Simulation summary

Calculations on phosphorus replacing oxygen in monoclinic HfO$_2$ (charge 0, spin 1/2, on the O site with 3 Hf at a mean 2.08 Å, about C1 symmetry, nucleus: Hf with 6 O at 2.06 to 2.28 Å and 1 P at 2.45 Å, 2.45 Å from the atom with the most spin) with DD-PBE0 on HSE06 geometries (remark: this charge is never the stable one; the isotropic part lacks core polarization) yield an isotropic ¹⁷⁷Hf hyperfine coupling a of 75.3 MHz and an axial ¹⁷⁷Hf hyperfine coupling b (A∥ = a + 2b) of 7.40 MHz.